Calculated properties

We ran DFT (r2SCAN) on a silicon-for-aluminum substitution in rhombohedral lanthanum aluminate (R-3c, no. 167) (net charge +1 e) (remark: such values missed their lab check, which had only other elements) and found that its initial-state La 3d binding-energy shift from the perfect crystal (mean over 8 atoms 3.3 Å from the defect's centre) is 0.06 eV and its initial-state Al 2p binding-energy shift from the perfect crystal (mean over 3 atoms 3.8 Å from the defect's centre) is 0.25 eV.